When In$_2$Al$_3$GaN$_6$ (space group #6) is calculated with HSE06, the average distance from Ga to its 4 nearest neighbors is 1.976 Å and the average distance from Al to its 4 nearest neighbors is 1.908 Å.

We ran r2SCAN on Sr2Pd3ZnAlGa3 (space group Cm) and found that its average distance from Ga to its 4 nearest neighbors is 2.565 Å and its average distance from Al to its 4 nearest neighbors is 2.545 Å.

When Y$_2$Co$_2$Ga (space group #15) is calculated with r2SCAN, the average distance from Ga to its 4 nearest neighbors is 2.553 Å.

When In$_2$GaAl$_2$BAs$_6$ (space group #8) is calculated with HSE06, the average distance from Ga to its 4 nearest neighbors is 2.424 Å and the average distance from In to its 4 nearest neighbors is 2.613 Å.

We ran r2SCAN on InGa$_3$Al$_2$P$_3$Sb$_2$As (space group #1) and found that its average distance from Ga to its 4 nearest neighbors is 2.488 Å.

When ordered In$_{0.5}$Ga$_{0.5}$P (space group #8) is calculated with r2SCAN, the average distance from Ga to its 4 nearest neighbors is 2.393 Å.

We ran r2SCAN on ordered YNiAl$_{1.5}$Ga$_{0.5}$ (space group #8) and found that its average distance from Ga to its 4 nearest neighbors is 2.522 Å and its average distance from Al to its 4 nearest neighbors is 2.503 Å.

We ran r2SCAN on Ca4AlGa3O10 (space group C2) and found that its average distance from Ga to its 4 nearest neighbors is 1.890 Å and its average distance from Al to its 4 nearest neighbors is 1.884 Å.